Task: estimate the DFT (r2SCAN) result for the (100) surface of CaMgSb2 [Pmmn] (6.5 Å film).
Answer: ⟨d_NN⟩ 2.969 Å, slab thickness d between the centres of the outermost atoms 4.727 Å and min. internuclear distance 2.700 Å

Task: estimate the SOGGA result for the (101) surface of AgSn4 [P4/nbm] (8.8 Å film).
Answer: E_vac − E_F 4.1 eV

Q: What does SOGGA give for MnNi3Ga [C2/c]?
A: The average DOS within approximately ±0.2 eV of the Fermi level is 0.752 states/eV per atom, the spin polarization ratio near the Fermi energy is 0.54 % and the largest local magnetic moment (spin contribution) is 2.976 μB.

Q: What does hybrid DFT (HSE06) give for the As_P defect in RbAlPH [P63mc] (sublattice concentration 1/18)?
A: The unit cell dimension a is 3.977 Å, the length of lattice vector c is 12.77 Å, the doped-site bond distance d_avg, averaged over the 3 nearest neighbours is 2.476 Å and the volume change per atom is 0.395 %.